Crystal  System  Theory  Remark  Defect formation energy E^f[X^q] for q = 0 [eV]
interstitial N₂ in low-density a-InGaZnO₄ (5.53 g/cm³)  void-adjacent site where it sits as molecular N₂ in charge state 0, neither N bonded to a metal, EF at the CBM, relative to N₂ gas  r²SCAN  a learned potential made the glass; not checked against measurements; without dispersion; one site in one model  -0.13